First-principles data

KCa(NH2)3 (P21/c), (001) surface, ending in H over NH (out of NH3), 2 H (out of NH3), N and K, from the bulk band edges by HSE → electron affinity 1.37 eV
C7H12Li2O11S (P-1), (100) surface, ending in half a plane of H over half a plane of H4O4, H, HO, 2 C, half a plane of H and O, from the bulk band edges by r2SCAN+rVV10 → electron affinity 2.90 eV